First-principles data

| Crystal | Symmetry | System | Method | Result |
|---|---|---|---|---|
| monoclinic ordered NiGe0.25Si0.75 | Pm | -0.8% [001] uniaxial strain | PBE | maximum distance from Si to its first-shell neighbors 2.758 angstrom; average transverse strain 0.253 % |
| Ir2CoNi5Si8 | Pm | +4.5% biaxial strain in the (001) plane | PBE | maximum distance from Si to its first-shell neighbors 2.862 angstrom; perpendicular strain ε_⊥ along the (001) normal -4.429 % |
| monoclinic ordered Ge0.5Si0.5O2 | C2 | -0.5% [001] uniaxial strain | PBEsol | maximum distance from Si to its first-shell neighbors 1.629 angstrom |
| monoclinic ordered NiSi0.25Ge0.75 | Pm | +0.8% (010) biaxial strain | PBE | maximum distance from Si to its first-shell neighbors 2.464 angstrom; perpendicular strain ε_⊥ along the (010) normal -0.935 % |